regular silicon–nitrogen bond near the interface of Si₃N₄ on the polar faces of Al₀.₂₅Ga₀.₇₅N, 1.1 Å into the amorphous Si3N4 from interface 2, the N face, (000-1), of Al0.25Ga0.75N against Si3N4, total charge 0, reaction: Si-N + H2O → Si-OH + H-N; r2SCAN+rVV10 (remark: one path at one site in one model; the bonds that change differ from those named; an end point may not be fully relaxed; may include a change elsewhere in the stack; more than one step, with one saddle converged; not checked against measurements); energy of the transition state with respect to the neutral site plus free H₂O: 1.54 eV